Calculated properties

Compound, Space group, Functional, Remark, Phonon contribution to the c-axis resistivity at 300 K [uOhm cm]
BaMgZn, P4/nmm, PBEsol, doubtful, 140.1